With DD-r2SCAN, we obtain for Fe_Si in 3C-silicon carbide (μ_tot(q = 0) = 4 μB, μ_tot(q = -1) = 5 μB) a (0/-1) charge transition level above the VBM of 1.12 eV and a (0/-1) charge transition level below the CBM of 1.49 eV.